Calculated properties

As measured, SiC (6H, P63mc) has an electron affinity of 3.8 eV. As measured, SiC (phase not stated) has an ionisation energy of 6.46 eV (p-type; sum of electron affinity and band gap). When the (10-10) SiC surface [#186] (against: water) is calculated with r2SCAN+rVV10, the ionisation energy I at the semilocal level is 5.91 eV and the CBM depth below vacuum (semi-local functional) is 3.19 eV.
When the (001) LiMgCd4Zn5InS12 surface [#10] is calculated with r2SCAN+rVV10, the ionisation energy I at the semilocal level is 7.00 eV and the CBM depth below vacuum (semi-local functional) is 4.93 eV.
When the (110) surface of half-Heusler ScPtSb [F-43m] is calculated with r2SCAN+rVV10, the ionisation energy I at the semilocal level is 4.13 eV and the CBM depth below vacuum (semi-local functional) is 3.38 eV.
When the (001) RbAl7O2N6 surface [#119] is calculated with r2SCAN+rVV10, the ionisation energy I at the semilocal level is 0.88 eV and the CBM depth below vacuum (semi-local functional) is -3.25 eV.
We ran r2SCAN+rVV10 on the (2-1-12) YTiSbO6 surface [#149] (against: Si) (remark: about 0.7 eV less on a face of like energy) and found that its ionisation energy I at the semilocal level is 7.76 eV and its CBM depth below vacuum (semi-local functional) is 4.36 eV.
When the (001) Ba6Ga2TeO12 surface [#69] is calculated with r2SCAN+rVV10, the ionisation energy I at the semilocal level is 3.33 eV and the CBM depth below vacuum (semi-local functional) is 0.38 eV.
We ran r2SCAN+rVV10 on the (0001) In2Al2Si11C11O6 surface [#156] and found that its ionisation energy I at the semilocal level is 8.44 eV and its CBM depth below vacuum (semi-local functional) is 6.46 eV.
When the (110) surface of pyrochlore Sc2Si2O7 [Fd-3m] (against: GaAs) is calculated with r²SCAN, the ionisation energy I at the semilocal level is 6.79 eV and the CBM depth below vacuum (semi-local functional) is 2.47 eV.
When the (001) CsKPtTe3 surface [#2] is calculated with r2SCAN+rVV10 (remark: about 0.4 eV more on a face of like energy), the ionisation energy I at the semilocal level is 2.99 eV and the CBM depth below vacuum (semi-local functional) is 2.13 eV.
When the (10-11) CdAs2O6 surface [#162] is calculated with r2SCAN+rVV10, the ionisation energy I at the semilocal level is 8.51 eV and the CBM depth below vacuum (semi-local functional) is 5.43 eV.
We ran r2SCAN+rVV10 on the (010) surface of Rb2LiAlAs2 [Ibam] and found that its ionisation energy I at the semilocal level is 1.70 eV and its CBM depth below vacuum (semi-local functional) is -0.51 eV.
We ran r2SCAN+rVV10 on the (001) CsAlSi3P4 surface [#11] and found that its ionisation energy I at the semilocal level is 1.58 eV and its CBM depth below vacuum (semi-local functional) is -0.03 eV.
We ran r2SCAN+rVV10 on the (100) ordered W0.6Mo0.4O3 surface [#11] and found that its ionisation energy I at the semilocal level is 8.88 eV and its CBM depth below vacuum (semi-local functional) is 7.15 eV.
When the (130) surface of Sr2SbO2(PO4) [#36] is calculated with r²SCAN, the ionisation energy I at the semilocal level is 5.13 eV and the CBM depth below vacuum (semi-local functional) is 1.91 eV.
When the (101) surface of LiAlTe2 [I-42d] (against: water) is calculated with r2SCAN+rVV10 (remark: from the mean of two faces 0.9 eV apart; about 0.3 eV more on a face of like energy), the ionisation energy I at the semilocal level is 5.61 eV and the CBM depth below vacuum (semi-local functional) is 2.94 eV.
When the (0001) ordered ThCd0.5Zn0.5AsN surface [#166] (against: TiO2) is calculated with r2SCAN+rVV10, the ionisation energy I at the semilocal level is 4.76 eV and the CBM depth below vacuum (semi-local functional) is 3.99 eV.